{"formula": "interstitial H near the Si3N4/Si(111) interface", "case": "2.4 Å into the Si from interface 2, bonded to 1 Si at charge +1, bonded to 1 Si at charge -1", "xc": "TASK", "remark": "one site in one model; a metastable level in HSE06; the same calculation in HSE06 missed its lab check", "Fermi energy relative to the Si VBM at which charge states 0 and -1 are equally stable [eV]": 0.90}
{"formula": "V_Si near the SiO2/Si(111) interface", "case": "Si side of interface 2, 4.7 Å in, site bound to 4 Si", "xc": "HSE", "remark": "one site in one model; this method missed its lab check", "Fermi energy relative to the Si VBM at which charge states 0 and -1 are equally stable [eV]": 0.86, "distance of the (0/-1) trap level below E_C of Si [eV]": 0.27, "thermodynamic transition level ε(0/-1) relative to the valence band maximum of amorphous SiO2 [eV]": 4.50, "thermodynamic transition level (0/-1), energy below the conduction band minimum of amorphous SiO2 [eV]": 2.97}
{"formula": "Si dangling bond (backed by two Si and one O) with added O near the interface of HfO2/SiO2 on Si(001)", "case": "0.6 Å into the silicon from its upper (001) interface with SiO2 (interface 1)", "xc": "TASK", "remark": "one site in one model; one charge is only metastable; a lower structure may be missing; the passivant also bonds to other atoms; the same calculation in HSE06 missed its lab check", "Fermi energy relative to the Si VBM at which charge states 0 and -1 are equally stable [eV]": -0.14}
{"formula": "V_Si near the Si4O5N2/Si(001) interface", "case": "Si side of interface 1, 3.4 Å in, site bound to 4 Si", "xc": "TASK", "remark": "one site in one model; one charge is only metastable; a nearby site is lower; a lower state of another sort isn't counted; the same calculation in HSE06 missed its lab check", "Fermi energy relative to the Si VBM at which charge states +2 and +1 are equally stable [eV]": -0.42}